DFT results

LAK on r²SCAN geometries predicts that an O atom (bonded to 3 In and 1 Ga at 2.00 to 2.46 Å) in amorphous 2:2:1 indium-gallium-zinc oxide (quenched sample no. 2, free of defects) (remark: such values missed their lab check; a learned potential made the glass) has a ¹⁷O quadrupolar coupling constant C_Q of 2.82 MHz.